## α-cristobalite SiO2(101) with OSiMe3 and OH coverages of 2.4 and 2.4 nm⁻², O atom (in CO2; bonded to C, and to Si of the surface; accepting an H bond from O) of reacted CO2 (turned into C2H3O2 (with CH3 from the slab, on Si)), coverage 0.61 per nm²
r2SCAN ΔSCF on r2SCAN+rVV10 geometries results
remark: its lab check passed, but had no case like this; one of several forms of this termination; other products may be lower
binding energy Eb of the oxygen 1s level with respect to the vacuum level of the surface without adsorbates (calibrated to one measured line): 538.03 eV
O 1s chemical shift referenced to the substrate's own O 1s line: 0.76 eV
ΔBE_initial(O 1s) vs. substrate peak: 0.98 eV
final-state contribution to the O 1s core-level shift relative to the substrate peak: -0.22 eV